DFT results

A Zn atom (neighbours O at 1.91, 1.92 and 2.01 Å; H at 1.77 Å; nearest metal Zn at 3.13 Å; 1.77 Å from the defect) at an O vacancy holding two H (charge +1; as two H on metals; the missing O was bonded to 1 Ga and 2 Zn; nearest metals Zn at 1.8 Å, Ga at 2.2 Å, Zn at 2.5 Å, Zn at 3.3 Å and Ga at 3.7 Å) in amorphous InGaZnO4 of low density (5.53 g/cm³) was studied in r²SCAN (remark: a learned potential made the glass; the structure isn't a minimum in HSE06; this form is never the stable one in HSE06), where its net s spin on the atom (in its PAW sphere) equals -0.007 electrons, its net p spin on the atom (in its PAW sphere) equals 0.011 electrons and its net d spin on the atom (in its PAW sphere) equals 0.048 electrons.